| crystal | symmetry | case | method | remark | result |
|---|---|---|---|---|---|
| Si-Sn bond oxidation in an aqueous medium with HO2⁻ as the oxidant (SiGeSn represented by a SiH2(OH)-SnH3 cluster) | - | 3 additional explicit water molecules, 1 M etchant, stepwise oxidation | r²SCAN-D4/SMD//B3LYP-D4 | this method missed its lab check | free energy of the product complex with respect to the isolated reactants at 25 °C -454.2 kJ/mol |
| baddeleyite-type HfO2 | - | (Al_Hf + v_O) complex, charge -1, on the O site with 4 Hf at 2.14 to 2.25 Å, atom: Hf with 6 O at 2.06 to 2.24 Å, 2.1 Å from the defect | r²SCAN ΔSCF | such values missed their lab check, which had only other elements; the frozen core may make Hf's shifts 10 to 20% too large | Hf 4f binding energy shift with respect to the pristine bulk -0.98 eV; initial-state contribution to the Hf 4f core-level shift relative to the perfect crystal -0.54 eV; final-state contribution to the Hf 4f core-level shift relative to the perfect crystal -0.44 eV |
| gaseous SiMe2Cl⁻ | - | singlet, anion of: chlorodimethylsilicon | ωB97X-D3(BJ) | - | Hirshfeld charge on Si -0.13 e; Hirshfeld charge on each CH3 ligand -0.26 e; Hirshfeld charge on Cl -0.35 e |
| α-Al2O3 | R-3c | Be on Al's site next to a vacancy of Al, in the lowest form on its migration path | PBEsol | the pair may not be bound; a rival form or path lies close; not checked against measurements | lowest principal value of the elastic dipole tensor for q = -4, E_F = E_VBM (positive = expansive) -1.7 eV; elastic dipole P_mid (intermediate eigenvalue, positive for outward expansion of the crystal), charge -4, E_F = VBM 15.2 eV; P_1 in the -4 charge state for E_F = E_v (elastic dipole principal values ordered P_1 ≥ P_2 ≥ P_3, positive for dilatation of the crystal) 19.0 eV |